Task: estimate the r2SCAN result for the Ta-Cu compound TaCu3 [P4/mmm].
Answer: formation energy 0.09 eV per atom

Q: What does r2SCAN+rVV10 give for As4S4 [I-42m]?
A: The formation energy is -0.13 eV per atom.
When AsS (α, realgar, P21/c) is measured, the formation enthalpy is -31.8 kJ/mol (298.15 K).